h-BN in #194, complex of O replacing N and Al replacing B (O(N)–Al(B)), at the measured lattice, charge 0, spin 1/2, about Cs symmetry, nucleus: N with 3 B at 1.44 to 1.47 Å, 1.47 Å from the atom with the most spin, mean of 2 alike / r2SCAN on HSE06 geometries (remark: in a test radical the isotropic part was over 25% off the all-electron value) / isotropic ¹⁴N hyperfine coupling a: 13.2 MHz / axial ¹⁴N hyperfine coupling b (A∥ = a + 2b): 2.79 MHz
zircon (ZrSiO4), complex of N replacing O and F replacing O (N(O)–F(O)), charge -1, spin 1/2, about Cs symmetry, nucleus: N with 1 Si at 1.63 Å and 2 Zr at 2.06 to 2.15 Å, part of the defect, 4.63 Å from the atom with the most spin / DD-PBE0 on HSE06 geometries (remark: this charge is never the stable one) / isotropic ¹⁴N hyperfine coupling a: -0.03 MHz / axial ¹⁴N hyperfine coupling b (A∥ = a + 2b): 0.05 MHz / quadrupole coupling eQVzz/h of ¹⁴N: 0.65 MHz / net spin on the atom (in its Voronoi cell): 0.000 electrons
wurtzite AlN in P63mc, Ge on Al's site next to a vacancy of N, charge +1, spin 1/2, about Cs symmetry, nucleus: N with 3 Al at 1.89 to 1.91 Å and 1 Ge at 1.93 Å, 1.93 Å from the atom with the most spin / HSE06 / isotropic ¹⁴N hyperfine coupling a: 18.9 MHz / axial ¹⁴N hyperfine coupling b (A∥ = a + 2b): 2.98 MHz / quadrupole coupling eQVzz/h of ¹⁴N: 1.65 MHz / field-gradient asymmetry η: 0.03 / net spin on the atom (in its Voronoi cell): 0.059 electrons / net s spin on the atom (in its PAW sphere): 0.007 electrons
rutile SnO2 in #136, complex of N replacing O and N replacing O (N(O)–N(O)), charge +2, spin 1, about C1 symmetry, nucleus: N with 1 N at 1.28 Å and 2 Sn at 2.12 to 2.34 Å, part of the defect and with the most spin / HSE06 / isotropic ¹⁴N hyperfine coupling a: 17.3 MHz / axial ¹⁴N hyperfine coupling b (A∥ = a + 2b): -12.0 MHz / net spin on the atom (in its Voronoi cell): 0.883 electrons / net s spin on the atom (in its PAW sphere): 0.022 electrons / net p spin on the atom (in its PAW sphere): 0.577 electrons
β-Si3N4, complex of the N vacancy and Hf replacing Si (V(N)–Hf(Si)), charge -2, spin 1/2, on the N site with 3 Si at a mean 1.74 Å, about Cs symmetry, nucleus: N with 3 Si at 1.72 to 1.74 Å, 3.6 Å from the atom with the most spin, mean of 2 alike / DD-PBE0 on HSE06 geometries / isotropic ¹⁴N hyperfine coupling a: 6.69 MHz / axial ¹⁴N hyperfine coupling b (A∥ = a + 2b): 1.24 MHz / quadrupole coupling eQVzz/h of ¹⁴N: -2.34 MHz / net spin on the atom (in its Voronoi cell): 0.038 electrons
sinoite (Si2N2O), Co replacing Si (Co(Si)), charge -2, spin 3/2, about C1 symmetry, nucleus: N with 2 Si at 1.65 Å and 1 Co at 1.96 Å, 1.96 Å from the atom with the most spin, the higher in isotropic coupling's size of 2 such / PBEsol on HSE06 geometries / isotropic ¹⁴N hyperfine coupling a: 5.84 MHz / axial ¹⁴N hyperfine coupling b (A∥ = a + 2b): 1.06 MHz / quadrupole coupling eQVzz/h of ¹⁴N: -1.20 MHz / net spin on the atom (in its Voronoi cell): 0.089 electrons
wurtzite GaN in P63mc, Li on Ga's site next to interstitial H, charge 0, spin 1/2, about Cs symmetry, nucleus: N with 3 Ga at 1.94 to 1.98 Å and 1 Li at 2.12 Å, with the most spin / r2SCAN on HSE06 geometries (remark: in a test radical the isotropic part was over 25% off the all-electron value) / isotropic ¹⁴N hyperfine coupling a: 40.0 MHz / axial ¹⁴N hyperfine coupling b (A∥ = a + 2b): 29.3 MHz
monoclinic ZrO2 in #14, complex of N replacing O and Ga replacing Zr (N(O)–Ga(Zr)), charge +3, spin 1/2, on the O site with 3 Zr at a mean 2.09 Å, about C1 symmetry, nucleus: N with 2 O at 1.29 to 1.35 Å, 1 Ga at 1.94 Å and 1 Zr at 2.79 Å, part of the defect and with the most spin / HSE06 / isotropic ¹⁴N hyperfine coupling a: 43.0 MHz / axial ¹⁴N hyperfine coupling b (A∥ = a + 2b): 32.3 MHz / quadrupole coupling eQVzz/h of ¹⁴N: 4.44 MHz / field-gradient asymmetry η: 0.33 / net spin on the atom (in its Voronoi cell): 0.536 electrons / net s spin on the atom (in its PAW sphere): 0.021 electrons
hexagonal La2O3 in #164, complex of Y replacing La and N replacing O (Y(La)–N(O)), charge 0, spin 1/2, on the O site with 6 La at a mean 2.73 Å, about Cs symmetry, nucleus: N with 1 Y at 2.69 Å, 5 La at 2.71 to 2.87 Å and 2 O at 3.05 Å, part of the defect and with the most spin / PBEsol on HSE06 geometries / isotropic ¹⁴N hyperfine coupling a: 13.4 MHz / axial ¹⁴N hyperfine coupling b (A∥ = a + 2b): 33.0 MHz / quadrupole coupling eQVzz/h of ¹⁴N: 5.75 MHz / net spin on the atom (in its Voronoi cell): 0.837 electrons
4H-SiC in #186, complex of N replacing C and Cl replacing C (N(C)–Cl(C)), 4H polytype, charge +1, spin 1/2, on the hexagonal site of C and the hexagonal site of C, about C1 symmetry, nucleus: N with 3 Si at 1.75 to 1.78 Å, part of the defect, 5.06 Å from the atom with the most spin / PBEsol on HSE06 geometries / isotropic ¹⁴N hyperfine coupling a: 0.23 MHz / axial ¹⁴N hyperfine coupling b (A∥ = a + 2b): 0.07 MHz / quadrupole coupling eQVzz/h of ¹⁴N: -1.89 MHz / net spin on the atom (in its Voronoi cell): 0.002 electrons
MgO in #225, complex of an interstitial H atom and N replacing O (H(i)–N(O)), charge -1, spin 1/2, about Cs symmetry, nucleus: N with 6 Mg at 2.03 to 2.06 Å, part of the defect, 3.43 Å from the atom with the most spin / PBEsol on HSE06 geometries (remark: this charge is never the stable one) / isotropic ¹⁴N hyperfine coupling a: -0.14 MHz / axial ¹⁴N hyperfine coupling b (A∥ = a + 2b): 0.08 MHz / quadrupole coupling eQVzz/h of ¹⁴N: -0.04 MHz / net spin on the atom (in its Voronoi cell): -0.001 electrons
monoclinic HfO2 in #14, complex of N replacing O and Ca replacing Hf (N(O)–Ca(Hf)), charge +1, spin 1, on the O site with 3 Hf at a mean 2.08 Å, about C1 symmetry, nucleus: N with 1 O at 1.26 Å, 2 Hf at 2.30 to 2.93 Å and 1 Ca at 2.37 Å, part of the defect and with the most spin / DD-PBE0 on HSE06 geometries / isotropic ¹⁴N hyperfine coupling a: 23.5 MHz / axial ¹⁴N hyperfine coupling b (A∥ = a + 2b): -19.0 MHz / quadrupole coupling eQVzz/h of ¹⁴N: 2.11 MHz / net spin on the atom (in its Voronoi cell): 1.321 electrons
diamond (C), complex of a substitutional N atom and a substitutional Be atom (N(C)–Be(C)), charge +1, spin 1, about C3v symmetry, nucleus: N with 3 C at 1.51 Å and 1 Be at 1.59 Å, part of the defect, 2.75 Å from the atom with the most spin / PBEsol on HSE06 geometries / isotropic ¹⁴N hyperfine coupling a: -1.08 MHz / axial ¹⁴N hyperfine coupling b (A∥ = a + 2b): -0.12 MHz / quadrupole coupling eQVzz/h of ¹⁴N: -4.81 MHz / net spin on the atom (in its Voronoi cell): 0.009 electrons